Calculated properties

* Pt6SiGe (space group I-42m): HSE12s mixing energy relative to Pt3Ge and Pt3Si in the I4/mcm structure 1.537 meV per atom
* ordered Pt3Si0.75Ge0.25 (space group P-42m): HSE06 (remark: doubtful: the cell and its end members may not have kept one structure) mixing energy relative to Pt3Ge and Pt3Si in the I4/mcm structure 2.547 meV per atom